* anatase titania (I4_1/amd), pair made of a H interstitial and a H interstitial, charge +2, C2h symmetry, atom: one of the defect's two H, with 1 O as neighbours: DFT (r2SCAN) single-atom (Einstein) wavenumber (stiffest axis, with all other atoms held) 3472 cm-1, single-atom (Einstein) wavenumber (middle axis, with all other atoms held) 903 cm-1, single-atom (Einstein) wavenumber (softest axis, with all other atoms held) 745 cm-1
* Te-substitutional Se in freestanding ML 2H-MoTe2: hybrid DFT (HSE06) (remark: may be a broken-symmetry spin state; such sites, shapes and spins missed their lab check) net spin moment (charge -1) 1 μB
* second transition state in the aqueous cleavage of the Si-F bond of Si(SiH3)3-F (a cluster model of silicon after a halogen's etch) by water (helped by NH3), 3 further explicit waters, etchant at 1 mol/L, associative path; at this point: Si-F breaks: B3LYP-D4/C-PCM Si-F distance (bond to the leaving group) 2.236 Å, magnitude of the imaginary frequency 81 cm-1
* gas-phase reaction GaCl2(SMe) → GaCl2 + SMe: a collision-limit estimate on CCSD(T)//PBE0-D3(BJ) (remark: not checked against measurements) log10 of an upper bound on the high-pressure rate constant in s⁻¹ (200 °C) -17.2, log10 of an upper bound on the high-pressure rate constant in s⁻¹ (300 °C) -11.0, log10 of an upper bound on the high-pressure rate constant in s⁻¹ (400 °C) -6.6
* wurtzite AlN with Ca on 8.33% of the cation sites and Hf on 8.33% of the cation sites, (0001) film at -1% biaxial strain, one quasi-random Al40Ca4Hf4N48 cell: DFT (PBEsol) (remark: not checked against measurements) static permittivity perpendicular to c (at fixed strain) 9.15, static permittivity along c (at fixed strain) 11.42
* amorphous In-Zn oxide (In:Zn = 1:1), O atom (neighbours Zn at 2.04 Å (which has 4 O), In at 2.21 Å (5 O), In at 2.26 Å (5 O), In at 2.34 Å (6 O); 3.02 Å from the defect) at an O vacancy (charge +1; the missing O was bonded to 2 In and 3 Zn; nearest metals Zn at 1.9 Å, In at 2.2 Å, Zn at 2.4 Å, Zn at 2.6 Å and In at 2.6 Å): DFT (r2SCAN) (remark: a learned potential made the glass; it may ionize in a larger cell; this form is never the stable one in HSE06) net s spin on the atom (in its PAW sphere) 0.005 electrons, net p spin on the atom (in its PAW sphere) 0.044 electrons
* gaseous VOF3, name: trifluorooxovanadium: ωB97M-V without VV10//ωB97X-D3(BJ) (remark: not checked against measurements) mean static electronic polarizability 5.27 Å³
* gas-phase reaction BaCp2 + H2O → BaCp(OH) + CpH: PBE0-D3(BJ) magnitude of the transition state's imaginary frequency 679 cm-1, O-H distance in the transition state (breaking bond) 1.435 Å, Ba-C distance in the transition state (breaking bond) 3.169 Å, C-H distance in the transition state (forming bond) 1.270 Å, Ba-O distance in the transition state (forming bond) 2.440 Å
* a-Al2O3 with an OH site density of 7.2 sites/nm², MoCl5 adsorbed on a full inhibitor layer of pyrrole (bound by pyrrole + OH* → C4H4N* + H2O; 2.7 per nm²), less one molecule per cell,, cell footprint 1.11 nm²: r2SCAN+rVV10 (remark: not checked against measurements; one patch of a glass that a learned potential made; the slab has a lower form) molecular adsorption energy (negative if bound) -1.79 eV
* a-Ru80Al20, amorphized by a melt-quench cycle: r2SCAN on PBEsol geometries (remark: one sample is partly crystalline; a learned potential made the glass) rough share of the projected density of states at the Fermi level (on Ru) 100 %, rough share of the projected density of states at the Fermi level (on Al) 0.0 %
* cation-terminated In0.5Ga0.5As(001) capped with Al2O3, O atom (bonded to 1 Al at 1.77 Å and 1 Ga at 1.80 Å with an angle of 116°; 1.8 Å from the defect's centre; 0.1 Å into the amorphous Al2O3 from the interface) at a Ga dangling bond (backed by two As and one O) (charge +1; 0.9 Å into the In0.5Ga0.5As from the interface) in a stack: r2SCAN ΔSCF on HSE06 geometries (remark: atoms' shifts narrowly missed their lab check; one small model of the interface; the alloy is an ordered stand-in) core-level O 1s binding-energy shift (relative to the mean line inside the amorphous Al2O3 without the defect) -0.91 eV
* amorphous oxide with a metal composition of In:Ga:Zn = 1:2:1, O atom (neighbours Ga at 1.83 Å (which has 5 O), Ga at 1.88 Å (4 O), In at 2.14 Å (6 O); 2.69 Å from the defect) at interstitial H (charge -1; as H on metal; nearest metals Zn at 1.7 Å, Ga at 1.9 Å, Zn at 2.6 Å, Ga at 2.9 Å and In at 3.0 Å): LAK ΔSCF on r2SCAN geometries (remark: not checked against measurements; a learned potential made the glass; usually not the lowest form at this charge; includes a lasting rearrangement of the glass; without the cell's charged background, about 0.2 eV higher per unit of positive charge) core-level O 1s binding-energy shift (relative to its element's mean in the defect-free film) -0.83 eV
* half-Heusler PtMgSb (F-43m), (001)-oriented single crystal, current direction [110], completely diffuse boundary scattering at the surfaces: r2SCAN + a Boltzmann size-effect model (remark: not checked against measurements; its bulk resistivity comes from a calculation that missed its lab check) square-wire resistivity at 295 K (5 nm wide) 36.1 μΩ cm, square-wire resistivity at 295 K (10 nm wide) 23.3 μΩ cm, square-wire resistivity at 295 K (20 nm wide) 17.0 μΩ cm
* reaction Mo((CH3)3CN)2(N(CH3)2)2* → Mo(CH3C(CH2)(CH3)N)((CH3)3CN)(N(CH3)2)2* + H* on Mo/N-terminated β-Mo2N(001): r2SCAN+rVV10//rev-vdW-DF2 (remark: the same calculation in rev-vdW-DF2 missed its lab check; the program warned about an electronic state) activation barrier from the adsorbed reactant 0.77 eV, energy of the transition state relative to the gas-phase reactant -5.46 eV
* a-SiO2 with an OH site density of 4.1 sites/nm², reaction [C4H7O2]* + Mo(CO)6 → [C4H7O2]Mo(CO)5* + CO at a full inhibitor layer of butanoic acid (bound by nPrCOOH + OH* → C4H7O2* + H2O; 3.4 per nm²), 1.45 nm² slab cell, gas phase at 10 Pa: transition-state theory on rev-vdW-DF2//r2SCAN+rVV10 (remark: not checked against measurements; an unconfirmed saddle; one patch of a glass that a learned potential made; the slab has a lower form; with estimated vibrations) Arrhenius activation energy of the reaction from the adsorbed state (250 °C) 1.00 eV, log10 of the rate constant of the reaction from the adsorbed state in s⁻¹ (250 °C) 3.1, log10 of the reverse rate constant in s⁻¹ (250 °C) 11.1, log10 of the reaction probability per collision (250 °C) -10.0
* the aqueous cleavage of the Si-O bond of Si(OSiH3)2(OH)-OSiH3 (a cluster model of SiO2) by water (helped by HF), 3 further explicit waters, etchant at 1 mol/L, an alternative to the lowest path found, associative path: ωB97M-V/SMD//B3LYP-D4 (remark: this method missed its lab check) Gibbs energy barrier at 25 °C (largest rise from the reactants or any minimum reached first) 88.6 kJ/mol